DFT results

the gas-phase oxidative addition Ir(Me-amd)(CO) + SiH2Cl2 → Ir(Me-amd)(SiH2Cl)Cl(CO), Me-amd: N,N'-dimethylacetamidinate by r2SCAN-D4//ωB97X-D3(BJ) (remark: the same calculation in ωB97M-V missed its lab check on transition metals' reaction enthalpies) → H(products) − H(reactants) at 298 K -217.2 kJ mol⁻¹